- Cu3VSe3S in R3m: DFT-PBEsol (remark: doubtful: it includes the strain energy of another functional's geometry) ΔH_mix relative to Cu3VS4 (P-43m) and Cu3VSe4 (P-43m) -2.332 meV atom⁻¹